Computed values

According to LDA+U, ilmenite-type zinc metatitanate (+2.4% biaxial strain parallel to (0001), zero out-of-plane strain) has an energy relative to the unstrained cell of 18.93 meV/atom and a mean in-plane stress, positive in tension of 11.83 GPa.
At the SevenNet-0 (machine-learned potential) level, Cu3Au-type PtCu3 (+2.4% equibiaxial strain in (001)) shows an energy relative to the unstrained cell of 6.146 meV/atom and a mean in-plane stress, positive in tension of 2.934 GPa.
According to LDA, orthorhombic Y4Se3SCl4 (space group Fmm2) (under +2.25% shear between [100] and [001]) has an energy relative to the unstrained cell of 0.252 meV/atom and a shear stress of 0.137 GPa.
At the PET-OMAD-S (machine-learned potential) level, Hf2TaNbGe2 (space group Immm) (+1.5% shear strain between [001] and [010]) shows an energy relative to the unstrained cell of 0.722 meV/atom and a shear stress of 0.875 GPa.
According to rVV10, monoclinic Y2In2Se5S (space group Cm) (-1.5% [001] uniaxial strain) has an energy relative to the unstrained cell of 1.048 meV/atom and a uniaxial stress, positive in tension of -0.770 GPa.
At the PET-MAD-S 1.6 (machine-learned potential) level, tetragonal GaAl2PAs2 (space group I-4m2) (+2% [001] uniaxial strain) shows an energy relative to the unstrained cell of 2.078 meV/atom and a uniaxial stress, positive in tension of 1.538 GPa.
According to r2SCAN+D3(BJ)-ATM+SOC, InGa3P3Sb (space group P3m1) (+0.8% biaxial strain in the (11-20) plane) has an energy relative to the unstrained cell of 1.396 meV/atom and a mean in-plane stress, positive in tension of 1.190 GPa.
At the LDA level, tetragonal LiYS2 (space group I4_1/amd) (+0.8% equibiaxial strain in (001)) shows an energy relative to the unstrained cell of 1.375 meV/atom and a mean in-plane stress, positive in tension of 1.489 GPa.